| crystal | space group | method | result |
|---|---|---|---|
| ClI3Li3Na | #221 | HSE06 | E_f -1.41 eV/atom |
| BrO4Y3 | #63 | r2SCAN | optical dielectric constant calculated with r2SCAN 3.78 |
| NiPtY2 | #225 | r2SCAN | atomic volume 20.2 Å^3/atom |
| CaCu | #221 | r2SCAN | E_f 0.01 eV/atom |